Ga5AlAs3Sb3 (space group Pm, No. 6), Vac_Ga^{0} (site 2 of 5), 24-atom supercell, referenced to the pure elements
functional: PBEsol
remark: doubtful
E_f: 2.07 eV

Nb3IrPt2(110) surface (space group P4/mmm, No. 123), film 6.0 angstroms in thickness
functional: HSE06
work function Φ: 4.46 eV

Zr3SnN (space group Cmcm, No. 63), Al_Sn, 1 out of 6
functional: r2SCAN
energy of substitution: 0.17 eV

Sr3Ca3As4P2 (space group P-62m, No. 189), Ge_P, 1 out of 6
functional: LDA
calculated HOMO-LUMO gap: 0.000 eV

MnGa (space group R-3m)
functional: HSE06
remark: doubtful: it includes the strain energy of another functional's geometry
E_f: 0.03 eV per atom

Ti2Ga5 (space group P4/mbm, No. 127)
functional: PBEsol+DMFT
largest paramagnetic-state d-shell local moment at long times: 0.274 μ_B
max. instantaneous d moment: 1.650 μ_B
mass enhancement m*/m: 1.244

RhClI2 (space group C2/m, No. 12), two-dimensional crystal, layer count 1
functional: HSE12s
ionisation energy: 6.69 eV

LaCo (space group P6_3/mmc, No. 194), Vac_La^{0}, periodic cell with 32 atoms
functional: SOGGA
D(E) averaged from about 0.4 eV below to about 0.4 eV above EF: 0.793 states/eV per atom
near-EF spin polarization: -9.82 %
max. atomic spin moment ms: 0.745 μ_B

La3Ni8Au (space group Cm), neutral La vacancy (next to 4 La and 12 Ni), 36-atom cell
functional: v2-sregTM
D(E) averaged from about 0.4 eV below to about 0.4 eV above EF: 0.845 states/eV per atom

CsCl-type cobalt monosilicide (space group Pm-3m, No. 221), Nb_Co, 1 out of 16
functional: PBEsol
D(E) averaged from about 0.4 eV below to about 0.4 eV above EF: 0.617 states/eV per atom
near-EF spin polarization: -23.23 %
total spin moment ms of the cell: 7.366 μ_B
max. atomic spin moment ms: 0.711 μ_B

LaAgZn2(110) surface (space group Fm-3m, No. 225), film 12.1 angstroms in thickness
functional: PBEsol
surface energy per unit area: 1.01 J/m²

Mo4AlS8 (space group I-4m2)
functional: r²SCAN+D3(BJ)
D(E) averaged from about 0.4 eV below to about 0.4 eV above EF: 0.409 states/eV per atom
near-EF spin polarization: -18.82 %
max. atomic spin moment ms: 0.189 μ_B